Computed values

Crystal; Space group; Case; Functional; Remark; Result
HfNbAsP; P63mc, No. 186; -; GGA-PBEsol; -; "C33 254.3 GPa; C44 142.3 GPa; Voigt-Reuss-Hill Poisson ratio ν_VRH 0.266; polycrystalline longitudinal elastic wave velocity v_l 5.553 km s⁻¹; polycrystalline transverse sound velocity 3.138 km s⁻¹; Debye temperature derived from elastic moduli 400.4 K"
Y2LuAlO; P4/mmm, No. 123; at 10 GPa; r2SCAN meta-GGA; without LO-TO splitting; highest Γ-point phonon frequency 504 cm^-1
L12 Pt3Sn; Pm-3m; -2% biaxial strain in the (001) plane; HSE06 hybrid DFT; without LO-TO splitting; highest Γ-point phonon frequency 187 cm^-1
KBaHf2O6; Fm-3m, No. 225; -; DFT-LDA; -; density of states within about 0.2 eV of the Fermi energy 0.579 states/eV per atom